First-principles data

We ran HISS on a Ga dangling bond (backed by three As) with added H near the interface of Al2O3 on In0.5Ga0.5As(110) (in In0.5Ga0.5As, 0.8 Å from interface 2 (lower (110) face of In0.5Ga0.5As, against Al2O3)) (remark: one site in one model; shallow levels aren't counted; a lower structure may be missing) and found that its sole stable charge state within the In0.5Ga0.5As band gap is 0.00 e.